First-principles data

compound & space group & system & theory & remark & integrated spin magnetization in the atom's Voronoi volume [electrons] & PAW-sphere p spin population of the atom [electrons] \\
\hline
diamond cubic elemental silicon & Fd$\bar{3}$m, #227 & Au interstitial, charge 0, spin 1/2, about Td symmetry, nucleus: Si with 4 Si at 2.35 to 2.36 Å, 9.74 Å from the atom with the most spin, mean of 12 alike & HSE06 & this charge is never the stable one; probably depends on the cell's size & 0.005 & 0.001 \\